Calculated properties

Within DFT (PBEsol), ZnAl3 [P-6m2] is found to have a lowest zone-center optical phonon frequency (negative if imaginary) of 49.76 cm^-1, a basal-plane ρe-ph at 300 K of 5.098 uOhm cm, a c-axis resistivity due to electron-phonon scattering at 300 K of 4.971 uOhm cm, an electron-phonon coupling strength λ of 0.565 and an electron mean free path (EMFP) at 300 K of 12.40 nm.
Cu2SiO3 [Cmc21] (+0.8% biaxial strain in the (100) plane) was studied in r²SCAN+D3(BJ) (remark: without LO-TO splitting), where its ω_max(Γ) equals 1146 cm^-1.